Calculated properties

ZrO2:Si,Ti (3.12 and 3.12 cat%, respectively) in the monoclinic P21/c phase, fully relaxed Zr30SiTiO64 supercell, one special quasi-random structure; r2SCAN+rVV10; mean Born effective charge of Si 3.90 e; mean Born effective charge of Zr 5.30 e; mean Born effective charge of Ti 5.20 e; mean Born effective charge of O -2.63 e
Pca2₁ Hf0.75Zr0.25O2 with 3.12% Si on the cation sites, fully relaxed Hf23Zr8SiO64 supercell, one special quasi-random structure; r2SCAN+rVV10; mean Born effective charge of Si 4.38 e; mean Born effective charge of Hf 5.22 e; mean Born effective charge of Zr 5.29 e; mean Born effective charge of O -2.60 e
tetragonal Hf0.5Zr0.5O2:Si,Ce (P42/nmc, 3.12% Si and 3.12% Ce relative to all cations), fully relaxed Hf15Zr15SiCeO64 supercell, one special quasi-random structure; r2SCAN+rVV10 (remark: the tetragonal cell is distorted, and is tetragonal only on average); mean Born effective charge of Si 3.84 e; mean Born effective charge of Hf 5.28 e; mean Born effective charge of Zr 5.38 e; mean Born effective charge of Ce 5.30 e; mean Born effective charge of O -2.64 e